DFT results

At the DFT-r2SCAN level, Ti₂AgC (No. 166) shows a net magnetic moment of 0.15 μB per atom.
According to DFT-r2SCAN, TaCo₂Ru (No. 123) has a states at the Fermi level of 0.55 per eV per atom.
According to r²SCAN+rVV10, Cs₂TeS₄ (No. 12) has a mean electron effective mass of 0.69 electron masses.
According to r²SCAN shifted to the HSE06 gap, EuCm₃(PO₄)₄ (No. 8) has an onset of direct absorption at 1 per μm of 2.92 eV, a computed onset above band gap of 0.02 eV, an onset of direct absorption at 10 per μm of 2.99 eV, a direct absorption at 589 nm of 0.00 per μm and an efficiency of an ideal solar cell 0.5 μm thick by direct absorption of 5.1 %.
At the r²SCAN shifted to the HSE06 gap level, SbP₃O₉ (No. 20) shows a refractive index at 589 nm (along a) of 1.72, a refractive index at 589 nm (along b) of 1.76 and a refractive index at 589 nm (along c) of 1.76.
At the DFT-r2SCAN level, KCd(OCN)₃ (No. 62) shows a volume of 15.4 Å³ per atom.
At the DFT-r2SCAN level, Sc8CSe4S3 (R-3m) shows a field gradient Vzz (C) of -0.01 ×10²¹ V/m², a field gradient Vzz (S) of -1.21 ×10²¹ V/m², a field gradient's asymmetry (S) of 0.72, a quadrupole coupling size (S) of 2.03 MHz and a highest NQR line (S) of 1.10 MHz.
According to r²SCAN+rVV10, La₄Te₃S₄ (No. 12) has a mean electron effective mass of 0.56 electron masses.
At the r²SCAN+rVV10 level, C₁₃H₁₄O₃S (No. 2) shows an electrons per atom (filled shells, C 2p) of 2.7, a band centre from the valence band top (filled shells, C 2p) of -5.14 eV, an electrons per atom (filled shells, H 1s) of 0.6, a band centre from the valence band top (filled shells, H 1s) of -5.67 eV, an electrons per atom (filled shells, O 2p) of 4.4 and a band centre from the valence band top (filled shells, O 2p) of -5.13 eV.
According to r²SCAN shifted to the HSE06 gap, palladium difluoride (No. 152) has a refractive index at 589 nm (across c) of 1.97 and a refractive index at 589 nm (along c) of 2.23.
At the DFT-r2SCAN level, NdCo₉Si₂ (No. 141) shows a resistivity times mean free path along worst axis of 23.6 ×10⁻¹⁶ Ω m² and a spin polarisation of current of 66 %.
At the DFT-r2SCAN level, Pd₅HgAs (No. 123) shows a shear modulus of 46.8 GPa, a Young's modulus of 127 GPa, a Poisson ratio of 0.36, a density of 11.7 g/cm³, a hydrostatic bulk modulus of 155 GPa and a universal anisotropy index of 0.39.